Calculated properties

Ru5Pt7 in Cm, nickel-on-platinum substitution (site 1 of 7), 1 in 21 by r2SCAN -> lattice constant a 11.63 Å, lattice constant b 3.835 Å, lattice constant c 8.669 Å, mean distance from the doped site to its 12 nearest neighbours 2.729 Å, change in volume per atom -0.764 %
high-pressure clinoenstatite (MgSiO3) in C2/c, hydrogen-on-oxygen substitution (4-fold site), 1 in 24 by HSE06 -> lattice constant a 9.552 Å, lattice constant b 8.851 Å, lattice constant c 5.005 Å, change in volume per atom 1.152 %
Ta2NbMo5 in I4/mmm by SevenNet-l3i5 (machine-learned potential) -> formation energy -0.18 eV/atom
Au2ZnGa2 in P-3m1, (0001)-oriented surface, 5.3 Å film by r2SCAN -> density of states within about 0.2 eV of the Fermi level 0.471 states/eV per atom
Zr3GeO8 in I-42m, platinum-on-zirconium substitution (4-fold site), 1 in 12 by PET-MAD-S 1.6 (machine-learned potential) -> substitution energy 10.86 eV
MgZn2Te3 in I-4m2, (100)-oriented surface, 4.4 Å film by WC -> computed smallest direct gap 2.304 eV
CrRuIrGa in F-43m, (110) surface, 10.5 Å film by LDA (remark: not the ground state) -> work function 5.09 eV
Ti4Co7Ge6 in Im-3m, niobium-on-titanium substitution, 1 in 8 by SG4 -> density of states within about 0.4 eV of the Fermi level 0.813 states/eV per atom
TaCu in P4/nmm, (110)-oriented surface, 7.9 Å film by HSE06 -> work function 4.32 eV
Sc4NS in C2/m, (010)-oriented surface, 8.4 Å film by HSE06 (remark: doubtful: it includes the strain energy of another functional's geometry) -> surface energy 1.51 J/m2
BaV2P2 in I4/mmm by PBEsol+DMFT -> largest lasting moment of a d shell in the paramagnet 0.455 μB, largest instantaneous moment of a d shell 1.912 μB
BaCu2Sb2 in P4/nmm by PBEsol -> volume 22.7 Å³/atom
SnZnS2, copper-on-zinc substitution in a sheet, 1 in 8 by r2SCAN+D3(BJ)-ATM -> net spin moment of the cell 1 μB, largest spin moment on one atom 0.259 μB
V5P3 in P6_3/mcm, neutral vanadium-site vacancy (15-fold site), 32-atom cell by r2SCAN -> largest shift of a host atom 0.223 Å
HfTi2O in Cmmm, (100)-oriented surface, 9.2 Å film by PBEsol -> density of states within about 0.2 eV of the Fermi level 0.881 states/eV per atom
Sr3In3SnGe2H3 in R3 by PBEsol -> formation energy -0.43 eV/atom
ordered Cd0.4Zn0.6Se in I-4m2 by HSE06 -> volume 25.4 Å³/atom
Cs2VF4 in I4/mmm, sulfur-on-fluorine substitution (next to 1 V), 1 in 20 by r2SCAN (remark: not the ground state; doubtful: the run may have ended in a false, metastable or unconverged electronic or spin state) -> computed widest gap near the Fermi level 1.915 eV, computed gap between filled and empty levels 0.000 eV
BaIrZnIn in R3m, neutral native barium interstitial, 32-atom cell by r2SCAN -> largest shift of a host atom 0.440 Å
BaAu2Sn in P6_3/mmc, copper-on-gold substitution, 6.25% Cu by PBEsol -> density of states within about 0.4 eV of the Fermi level 0.486 states/eV per atom
Ag2CuAl4 in Imm2, (110) surface, 11.3 Å film by LDA -> work function 4.34 eV
In3Al3P5Sb in Pm, Fe substituting for Al (site 3 of 3), 1 in 6 by PBEsol (remark: doubtful: the moment doesn't fit the electron count, so bands are partly filled on this k-mesh) -> net spin moment of the cell 4.11 μB, largest spin moment on one atom 3.020 μB
Ti4Ir3 in P-1, neutral Ti vacancy (site 5 of 5), 28-atom cell by LDA -> density of states within about 0.4 eV of the Fermi level 0.867 states/eV per atom
Zr2N2O in I4/mmm, (101)-oriented surface, 3.8 Å film by HSE06 -> surface energy 0.95 J/m2
TiSiGe in P2/c, (001) surface, 6.3 Å film by LDA -> density of states within about 0.2 eV of the Fermi level 0.525 states/eV per atom
Sr3PdSn3Bi2, (10-10) film, about 14 Å thick (on the ordered crystal's own axes) by r2SCAN -> density of states within about 0.2 eV of the Fermi level 0.300 states/eV per atom
WMo2VTe8 in P3m1, neutral native tellurium interstitial, 36-atom cell, from the pure elements by LDA (remark: doubtful: it includes the strain energy of another functional's geometry) -> formation energy 1.12 eV
ScNbCo2 in P4/mmm by PBEsol -> elastic constant C12 111.4 GPa, elastic constant C13 118.1 GPa, elastic constant C33 193.0 GPa, elastic constant C44 51.00 GPa, largest spin moment on one atom 0.784 μB, Poisson's ratio (Hill average) 0.365
Ra2LuMoO6 in Fm-3m, (110)-oriented surface, 8.9 Å film by PBEsol -> work function 2.97 eV
V9Zn2Si16 in C2, middle pair by HSE06 (remark: doubtful: it includes the strain energy of another functional's geometry) -> interaction energy of the pair (negative for attraction) 0.097 eV
FeRhPdZn in F-43m, (110)-oriented surface, 4.2 Å film by HSE06 -> work function 4.53 eV
Sc3Ta2NbC6 in C2/m, (010)-oriented surface, 14.3 Å film by HSEsol+SOC -> density of states within about 0.2 eV of the Fermi level 0.169 states/eV per atom